Task: estimate the r²SCAN result for an O atom (bonded to 2 In and 1 Ga; 2.91 Å from the defect) at an O vacancy holding one H (charge +1; as H on metal; the missing O was bonded to 3 In and 1 Ga; nearest metals Ga at 1.9 Å, In at 2.2 Å, In at 2.5 Å, In at 2.8 Å and In at 3.2 Å) in a-InGaO (In:Ga = 1:1) (remark: not checked against measurements; a learned potential made the glass; without the cell's charged background, about 0.2 eV higher per unit of positive charge; with the core hole its sign may differ).
Answer: initial-state O 1s core-level shift (CLS) from the mean O binding energy in the defect-free film -0.03 eV and O 1s BE shift (initial state only, same atom, defective minus pristine) 0.14 eV

Task: estimate the r²SCAN result for an O atom (bonded to 1 In, 1 Ga and 2 Zn; 2.56 Å from the defect) at an O vacancy (charge +2; the missing O was bonded to 1 In, 2 Ga and 1 Zn; nearest metals Ga at 2.4 Å, Zn at 2.5 Å, In at 2.5 Å, Ga at 2.8 Å and Ga at 3.6 Å) in amorphous indium gallium zinc oxide with an atomic ratio of In:Ga:Zn = 1:2:1 (remark: not checked against measurements; a learned potential made the glass; without the cell's charged background, about 0.2 eV higher per unit of positive charge; with the core hole its sign may differ).
Answer: initial-state O 1s core-level shift (CLS) from the mean O binding energy in the defect-free film 0.58 eV and O 1s BE shift (initial state only, same atom, defective minus pristine) 0.47 eV

Q: What does r²SCAN give for an O atom (bonded to 3 In and 1 Zn; to 3 In without the defect; 3.37 Å from the defect) at interstitial H (charge -1; as a hydroxyl; nearest metals In at 2.5 Å, In at 2.7 Å, Zn at 2.7 Å, In at 2.8 Å and Ga at 3.0 Å) in amorphous In-Ga-Zn oxide (In:Ga:Zn = 2:1:1) (remark: not checked against measurements; a learned potential made the glass; metals trap two of the electrons, and in HSE06 such forms are almost never as stable as charge +1; includes a lasting rearrangement of the glass; without the cell's charged background, about 0.2 eV higher per unit of positive charge; with the core hole its sign may differ)?
A: The initial-state O 1s core-level shift (CLS) from the mean O binding energy in the defect-free film is -0.13 eV and the O 1s BE shift (initial state only, same atom, defective minus pristine) is 0.20 eV.

Task: estimate the r²SCAN result for an O atom (bonded to 4 In; 3.11 Å from the defect) at interstitial H (charge -1; as a hydroxyl; nearest metals In at 2.7 Å, In at 2.7 Å, In at 2.8 Å, In at 3.0 Å and In at 3.1 Å) in amorphous In2O3 (a-In2O3) (remark: not checked against measurements; a learned potential made the glass; it may ionize in a larger cell; metals trap two of the electrons, and in HSE06 such forms are almost never as stable as charge +1; without the cell's charged background, about 0.2 eV higher per unit of positive charge; with the core hole its sign may differ).
Answer: initial-state O 1s core-level shift (CLS) from the mean O binding energy in the defect-free film -0.08 eV and O 1s BE shift (initial state only, same atom, defective minus pristine) -0.04 eV

Q: What does r²SCAN give for an O atom (bonded to 1 In, 1 Ga and 1 Zn; 2.67 Å from the defect) at an O vacancy holding one H (charge +1; as H on metal; the missing O was bonded to 1 In, 2 Ga and 1 Zn; nearest metals Ga at 1.7 Å, In at 2.5 Å, Ga at 2.6 Å, Zn at 2.7 Å and Ga at 3.4 Å) in low-density non-crystalline InGaZnO4 (mass density 5.53 g/cm³) (remark: not checked against measurements; a learned potential made the glass; without the cell's charged background, about 0.2 eV higher per unit of positive charge; with the core hole its sign may differ)?
A: The initial-state O 1s core-level shift (CLS) from the mean O binding energy in the defect-free film is -0.24 eV and the O 1s BE shift (initial state only, same atom, defective minus pristine) is 0.04 eV.

Q: What does r²SCAN give for an O atom (bonded to 1 In, 1 Ga and 1 Zn; 3.29 Å from the defect) at an O vacancy holding one H (charge -1; as H on metal; the missing O was bonded to 2 In and 1 Ga; nearest metals In at 1.4 Å, In at 1.8 Å, Ga at 2.3 Å, Zn at 3.4 Å and Zn at 3.4 Å) in amorphous In-Ga-Zn oxide (In:Ga:Zn = 1:3:2) (remark: not checked against measurements; a learned potential made the glass; metals trap two of the electrons, and in HSE06 such forms are almost never as stable as charge +1; without the cell's charged background, about 0.2 eV higher per unit of positive charge; with the core hole its sign may differ)?
A: The initial-state O 1s core-level shift (CLS) from the mean O binding energy in the defect-free film is -0.53 eV and the O 1s BE shift (initial state only, same atom, defective minus pristine) is 0.04 eV.

Q: What does r²SCAN give for an O atom (bonded to 2 Ga and 1 Zn; 3.08 Å from the defect) at an O vacancy holding one H (charge +1; as H on metal; the missing O was bonded to 3 Ga; nearest metals Ga at 1.8 Å, Ga at 2.0 Å, Ga at 2.3 Å, Zn at 3.2 Å and Ga at 3.3 Å) in amorphous Ga-Zn oxide (Ga:Zn = 2:1) (remark: not checked against measurements; a learned potential made the glass; without the cell's charged background, about 0.2 eV higher per unit of positive charge; with the core hole its sign may differ)?
A: The initial-state O 1s core-level shift (CLS) from the mean O binding energy in the defect-free film is 0.17 eV and the O 1s BE shift (initial state only, same atom, defective minus pristine) is -0.01 eV.

Task: estimate the r²SCAN result for an O atom (bonded to 2 In and 2 Zn; 3.54 Å from the defect) at an O vacancy holding one H (charge +1; as H on metal; the missing O was bonded to 3 In; nearest metals In at 2.0 Å, In at 2.3 Å, In at 2.5 Å, Zn at 3.6 Å and In at 3.7 Å) in amorphous In-Ga-Zn oxide (In:Ga:Zn = 3:1:2) (remark: not checked against measurements; a learned potential made the glass; without the cell's charged background, about 0.2 eV higher per unit of positive charge; with the core hole its sign may differ).
Answer: initial-state O 1s core-level shift (CLS) from the mean O binding energy in the defect-free film 0.06 eV and O 1s BE shift (initial state only, same atom, defective minus pristine) 0.20 eV

Task: estimate the r²SCAN result for an O atom (bonded to 3 Ga; 3.40 Å from the defect) at interstitial H (charge +1; as a hydroxyl; nearest metals Ga at 2.3 Å, Ga at 2.4 Å, Ga at 2.5 Å, Ga at 2.7 Å and Ga at 3.1 Å) in amorphous Ga2O3 (a-Ga2O3) (remark: not checked against measurements; a learned potential made the glass; without the cell's charged background, about 0.2 eV higher per unit of positive charge; with the core hole its sign may differ).
Answer: initial-state O 1s core-level shift (CLS) from the mean O binding energy in the defect-free film 0.09 eV and O 1s BE shift (initial state only, same atom, defective minus pristine) -0.07 eV

Task: estimate the r²SCAN result for an O atom (bonded to 2 In and 1 Ga; 3.38 Å from the defect) at interstitial H (charge -1; as a hydroxyl; nearest metals In at 2.5 Å, In at 2.8 Å, In at 2.8 Å, Ga at 2.8 Å and Zn at 2.9 Å) in amorphous indium gallium zinc oxide with an atomic ratio of In:Ga:Zn = 10:1:1 (remark: not checked against measurements; a learned potential made the glass; it may ionize in a larger cell; metals trap two of the electrons, and in HSE06 such forms are almost never as stable as charge +1; includes a lasting rearrangement of the glass; without the cell's charged background, about 0.2 eV higher per unit of positive charge; with the core hole its sign may differ).
Answer: initial-state O 1s core-level shift (CLS) from the mean O binding energy in the defect-free film -0.65 eV and O 1s BE shift (initial state only, same atom, defective minus pristine) -0.36 eV

Task: estimate the r²SCAN result for an O atom (bonded to 1 In and 3 Zn; 3.33 Å from the defect) at an O vacancy (charge 0; the missing O was bonded to 4 Zn; nearest metals Zn at 1.4 Å, Zn at 1.7 Å, Zn at 2.1 Å, Zn at 2.5 Å and Zn at 3.6 Å) in a-InZnO (In:Zn = 1:5) (remark: not checked against measurements; a learned potential made the glass; with the core hole its sign may differ).
Answer: initial-state O 1s core-level shift (CLS) from the mean O binding energy in the defect-free film 0.17 eV and O 1s BE shift (initial state only, same atom, defective minus pristine) -0.04 eV

Q: What does r²SCAN give for an O atom (bonded to 2 In and 1 Zn; 2.92 Å from the defect) at interstitial H (charge -1; as a hydroxyl; nearest metals In at 2.5 Å, In at 2.8 Å, In at 2.8 Å, In at 3.1 Å and In at 3.4 Å) in a-InZnO (In:Zn = 2:1) (remark: not checked against measurements; a learned potential made the glass; metals trap two of the electrons, and in HSE06 such forms are almost never as stable as charge +1; includes a lasting rearrangement of the glass; without the cell's charged background, about 0.2 eV higher per unit of positive charge; with the core hole its sign may differ)?
A: The initial-state O 1s core-level shift (CLS) from the mean O binding energy in the defect-free film is -0.23 eV and the O 1s BE shift (initial state only, same atom, defective minus pristine) is -0.34 eV.

Task: estimate the r²SCAN result for an O atom (bonded to 1 In and 2 Ga; 3.40 Å from the defect) at an O vacancy holding two H (charge +2; as one H on metal and a hydroxyl; the missing O was bonded to 1 In and 3 Zn; nearest metals Zn at 2.0 Å, Zn at 2.0 Å, In at 2.1 Å, Zn at 2.4 Å and Zn at 3.6 Å) in amorphous indium gallium zinc oxide with an atomic ratio of In:Ga:Zn = 1:1:2 (remark: not checked against measurements; a learned potential made the glass; without the cell's charged background, about 0.2 eV higher per unit of positive charge; with the core hole its sign may differ).
Answer: initial-state O 1s core-level shift (CLS) from the mean O binding energy in the defect-free film 0.40 eV and O 1s BE shift (initial state only, same atom, defective minus pristine) 0.06 eV

Q: What does r²SCAN give for an O atom (bonded to 3 In; to 4 In without the defect; 2.37 Å from the defect) at an O vacancy holding two H (charge +2; as one H on metal and a hydroxyl; the missing O was bonded to 4 In; nearest metals In at 2.1 Å, In at 2.2 Å, In at 2.3 Å, In at 2.7 Å and In at 3.6 Å) in amorphous In-Ga-Zn oxide (In:Ga:Zn = 4:1:1) (remark: not checked against measurements; a learned potential made the glass; includes a lasting rearrangement of the glass; without the cell's charged background, about 0.2 eV higher per unit of positive charge; with the core hole its sign may differ)?
A: The initial-state O 1s core-level shift (CLS) from the mean O binding energy in the defect-free film is 0.07 eV and the O 1s BE shift (initial state only, same atom, defective minus pristine) is -0.34 eV.

Q: What does r²SCAN give for an O atom (bonded to 2 In and 2 Zn; 2.69 Å from the defect) at interstitial H (charge -1; as H on metal; nearest metals Zn at 1.7 Å, Zn at 1.8 Å, Zn at 2.5 Å, Zn at 2.6 Å and Zn at 3.0 Å) in a-InZnO (In:Zn = 1:3) (remark: not checked against measurements; a learned potential made the glass; usually not the lowest form at this charge; includes a lasting rearrangement of the glass; without the cell's charged background, about 0.2 eV higher per unit of positive charge; with the core hole its sign may differ)?
A: The initial-state O 1s core-level shift (CLS) from the mean O binding energy in the defect-free film is 0.17 eV and the O 1s BE shift (initial state only, same atom, defective minus pristine) is -0.31 eV.

Task: estimate the r²SCAN result for an O atom (of a hydroxyl; neighbours In at 2.10 Å (which has 6 O), In at 2.17 Å (5 O); H at 0.966 Å; 0.97 Å from the defect) at interstitial H (charge -1; as a hydroxyl; nearest metals In at 2.4 Å, In at 2.5 Å, In at 2.6 Å, Ga at 2.8 Å and In at 3.1 Å) in a-InGaO (In:Ga = 2:1) (remark: not checked against measurements; a learned potential made the glass; the structure isn't a minimum in HSE06; it may ionize in a larger cell; metals trap two of the electrons, and in HSE06 such forms are almost never as stable as charge +1; without the cell's charged background, about 0.2 eV higher per unit of positive charge; with the core hole its sign may differ).
Answer: initial-state O 1s core-level shift (CLS) from the mean O binding energy in the defect-free film -0.38 eV and O 1s BE shift (initial state only, same atom, defective minus pristine) -0.45 eV